Calculated properties

1. Ga5N4Sb (R3m), +1% biaxial strain in the (0001) plane: rev-vdW-DF2 density of states within about 0.2 eV of the Fermi level 0.134 states/eV per atom, energy relative to the unstrained cell 2.674 meV/atom, mean in-plane stress, positive in tension 2.946 GPa
2. In4N2AsSb (P-4m2, No. 115), uniaxially strained by +1.5% along [100]: r2SCAN meta-GGA density of states within about 0.2 eV of the Fermi level 0.225 states/eV per atom, energy relative to the unstrained cell 0.625 meV/atom, uniaxial stress, positive in tension 0.743 GPa
3. In3Nb5 (Cmmm, No. 65), cell parameters taken from Hf5In3: HSE06 hybrid DFT density of states within about 0.2 eV of the Fermi level 0.684 states/eV per atom
4. Al2MoNb3B2 (P3m1, No. 156): TPSS density of states within about 0.2 eV of the Fermi level 0.391 states/eV per atom
5. cubic perovskite NbBaO3 (Pm-3m, No. 221): r2SCAN meta-GGA density of states within about 0.2 eV of the Fermi level 0.253 states/eV per atom
6. W3Nb2 (R-3m, No. 166): r²SCAN+rVV10 density of states within about 0.2 eV of the Fermi level 0.483 states/eV per atom
7. InCuIrHf (F-43m, No. 216): WC density of states within about 0.2 eV of the Fermi level 0.589 states/eV per atom, mean Fermi velocity 4.469 10⁵ m/s
8. TiZrHf6N2 (P4/mmm, No. 123): HSE06 hybrid DFT density of states within about 0.2 eV of the Fermi level 0.699 states/eV per atom
9. GaCoRhHf (F-43m, No. 216), shear strain of +2.4% between the [110] and [001] directions: r2SCAN meta-GGA density of states within about 0.2 eV of the Fermi level 0.280 states/eV per atom, mean Fermi velocity 4.971 10⁵ m/s, spin polarisation near the Fermi level 89.89 %, largest spin moment on one atom 1.186 μB
10. Cu2CdGeSe2Te2 (Fmm2), -1.6% uniaxial strain along [100]: GGA-PBEsol density of states within about 0.2 eV of the Fermi level 0.062 states/eV per atom, energy relative to the unstrained cell 1.271 meV/atom, uniaxial stress, positive in tension -0.988 GPa
11. Nb3Mo2Cu2 (R3m), at 4.5 GPa: r2SCAN meta-GGA (remark: doubtful: the average over energy may be far from the value at the Fermi level itself, and can even change the other way) density of states within about 0.2 eV of the Fermi level 1.016 states/eV per atom
12. Mn4C (Pm-3m, No. 221), cell parameters taken from Mn4N: GGA-PBEsol (remark: doubtful) density of states within about 0.2 eV of the Fermi level 0.792 states/eV per atom, spin polarisation near the Fermi level 50.06 %, shear modulus (Hill average) 182.8 GPa, Young's modulus (Hill average) 443.9 GPa, elastic constant C11 601.9 GPa, elastic constant C12 87.46 GPa
13. MoVN2 (P-6m2, No. 187): HSE06 hybrid DFT density of states within about 0.2 eV of the Fermi level 0.385 states/eV per atom, mean Fermi velocity 5.261 10⁵ m/s
14. L12 TiPd3 (Pm-3m), +2.4% biaxial strain in the (111) plane, other dimensions held: GGA-PBEsol (remark: doubtful: the average over energy may be far from the value at the Fermi level itself, and can even change the other way) density of states within about 0.2 eV of the Fermi level 0.652 states/eV per atom, mean Fermi velocity 1.911 10⁵ m/s
15. AlCu2Ti (P4/mmm, No. 123): DFT-LDA density of states within about 0.2 eV of the Fermi level 0.855 states/eV per atom, mean Fermi velocity 3.863 10⁵ m/s, largest spin moment on one atom 0.000 μB
16. NiFe3Si4 (R3, No. 146), under 5 GPa: GGA-PBEsol density of states within about 0.2 eV of the Fermi level 0.502 states/eV per atom, spin polarisation near the Fermi level -52.56 %, largest spin moment on one atom 0.638 μB, magnetocrystalline anisotropy (positive for an easy axis) -0.015 meV/atom, magnetocrystalline anisotropy per volume (positive for an easy axis) -0.222 MJ/m³, orbital moment of the most magnetic element 0.015 μB
17. AgAu5Sb (P4/mmm, No. 123), (100) biaxial strain, ε = -4.5%: HSE06 hybrid DFT density of states within about 0.2 eV of the Fermi level 0.283 states/eV per atom
18. Ca8Ir (Fm-3m): TPSS (remark: doubtful) density of states within about 0.2 eV of the Fermi level 0.733 states/eV per atom
19. Sc6Mg2O (Fm-3m, No. 225), under 6 GPa: HSE06 hybrid DFT density of states within about 0.2 eV of the Fermi level 0.668 states/eV per atom
20. PbZn4S3Te2 (I4/mmm), on the lattice of PbCd4S3Te2: r2SCAN meta-GGA density of states within about 0.2 eV of the Fermi level 0.171 states/eV per atom
21. Nb6Si2BC (C2/m, No. 12), cell parameters taken from Zr6Si2BC: TM density of states within about 0.2 eV of the Fermi level 0.548 states/eV per atom
22. MoTiCN (R3m, No. 160), under 9 GPa: DFT-LDA density of states within about 0.2 eV of the Fermi level 0.380 states/eV per atom, mean Fermi velocity 5.510 10⁵ m/s
23. hcp In: optPBE-vdW density of states within about 0.2 eV of the Fermi level 0.480 states/eV per atom, mean Fermi velocity 12.18 10⁵ m/s, energy relative to the I4/mmm structure 0.25 meV/atom
24. B20 PtAl (P213), -2.4% uniaxial strain along [001]: GGA-PBEsol density of states within about 0.2 eV of the Fermi level 0.197 states/eV per atom, energy relative to the unstrained cell 6.421 meV/atom, uniaxial stress, positive in tension -5.872 GPa